[HISS] near-interface V_O–F defect in the m-HfO2(001)/a-SiO2 stack, 1.5 Å from interface 1, on the monoclinic HfO2 side (remark: one site in one model; a metastable level in HSE06; the same calculation in HSE06 missed its lab check): transition level above valence band of monoclinic HfO2 (+1/0) = 5.82 eV, transition level above valence band of monoclinic HfO2 (0/-1) = 5.46 eV